WC gives In_Ag (4-fold site) in orthorhombic Sr2Ag3ZnAl4 (space group C222, no. 21) (site fraction 1/9) (remark: doubtful: it includes the strain energy of another functional's geometry) an energy of substitution of -0.10 eV.

HSE predicts that In_Si in trigonal Co2AlSi2 (space group P-3m1, no. 164) (site fraction 1/18) (remark: doubtful: it includes the strain energy of another functional's geometry) has an energy of substitution of 2.02 eV.

vdW-DF-C09 predicts that the (001) facet of tetragonal MnPd4 (space group I4/m, no. 87) (t_film = 5.9 Å) (remark: not the ground state) has a density of states within about 0.2 eV of the Fermi energy of 0.997 states/eV per atom, a spin polarization P close to the Fermi level of 20.28 % and a maximum spin magnetic moment on a single atom of 4.260 Bohr magnetons.

r²SCAN gives orthorhombic Hf3Co3Ga (space group Cmcm, no. 63) a density of states within about 0.4 eV of the Fermi energy of 0.740 states/eV per atom.

optB88-vdW predicts that hexagonal Zr4GaC2P (space group P-6m2, no. 187) has a density of states within about 0.4 eV of the Fermi energy of 0.421 states/eV per atom.

r²SCAN predicts that ScNbPt2Sn2 (space group Pmn21) has a shear sound speed (polycrystalline) of 2.549 km/s and a θ_D from the mean sound velocity of 308.1 K.

r2SCAN+D3(BJ) predicts that Cl substituting for O (site 6 of 7) in La3TaO7 (space group P-1) (1 in 28) has a calculated largest gap near E_F of 3.370 eV and a calculated HOMO-LUMO energy gap ΔE_HL of 0.872 eV. Measurements on undoped La3TaO7 (orthorhombic weberite, Cmcm) find a band gap of 4.6 eV.

HSE predicts that tetragonal SrCaIn2Al2Te8 (space group P422, no. 89) has a formation energy from the elements of -0.92 eV per atom.

r²SCAN predicts that the (11-20) facet of trigonal FeIr2 (space group P-3m1, no. 164) (t_film = 6.7 Å) has a magnetic moment per atom of 1.17 μB per atom.

PET-OMat-S (machine-learned potential) gives Sb_Si in tetragonal Mg2SnSiN4 (space group I-4, no. 82) (1-in-4 doping, with -1.5% equibiaxial strain parallel to (001)) an energy of substitution of 4.50 eV.

GGA-PBEsol gives the (010) facet of orthorhombic In2TeMoO8 (space group Cmmm, no. 65) (t_film = 6.9 Å) an electron affinity of 4.83 eV.

LDA+U gives a sheet of orthorhombic DySI (space group Pmmn, no. 59) (1L nanosheet) (remark: not the ground state) a magnetic moment per atom of 1.67 μB per atom.